Computed values

PBEsol+DMFT gives palladium dioxide (PdO2) in No. 186 (ε_biax = +1.5% in the (0001) plane) a largest long-lived d-shell local moment in the paramagnetic state of 0.044 Bohr magnetons and a largest instantaneous d-shell moment m_inst of 1.120 Bohr magnetons.
PBEsol+DMFT predicts that Mg2La2Pd in No. 139 (ε_biax = +3% in the (001) plane) has a largest long-lived d-shell local moment in the paramagnetic state of 0.016 Bohr magnetons, a largest instantaneous d-shell moment m_inst of 0.748 Bohr magnetons and a quasiparticle mass renormalisation of 1.003.
PBEsol+DMFT predicts that CaCuO2 in P4/mmm has a largest long-lived d-shell local moment in the paramagnetic state of 0.233 Bohr magnetons, a largest instantaneous d-shell moment m_inst of 0.793 Bohr magnetons and a quasiparticle mass renormalisation of 2.072.
PBEsol+DMFT predicts that Ni3PdIn4 in No. 229 has a largest long-lived d-shell local moment in the paramagnetic state of 0.055 Bohr magnetons, a largest instantaneous d-shell moment m_inst of 0.931 Bohr magnetons and a quasiparticle mass renormalisation of 1.227.
PBEsol+DMFT gives Fe4Al3 in No. 139 (uniaxial [001] strain of +4.5%, laterally clamped) a largest long-lived d-shell local moment in the paramagnetic state of 1.619 Bohr magnetons, a largest instantaneous d-shell moment m_inst of 2.250 Bohr magnetons and a quasiparticle mass renormalisation of 3.930.
PBEsol+DMFT gives LaPd2Si in No. 166 (in the unit cell of LaPd2Ga) a largest long-lived d-shell local moment in the paramagnetic state of 0.021 Bohr magnetons, a largest instantaneous d-shell moment m_inst of 0.735 Bohr magnetons and a quasiparticle mass renormalisation of 1.015.
PBEsol+DMFT predicts that SrRhGa in No. 129 has a largest long-lived d-shell local moment in the paramagnetic state of 0.000 Bohr magnetons, a largest instantaneous d-shell moment m_inst of 1.111 Bohr magnetons and a quasiparticle mass renormalisation of 1.030.
PBEsol+DMFT gives Pt3MoSe2Te6 in P3m1 a largest long-lived d-shell local moment in the paramagnetic state of 0.033 Bohr magnetons, a largest instantaneous d-shell moment m_inst of 1.817 Bohr magnetons and a quasiparticle mass renormalisation of 1.006.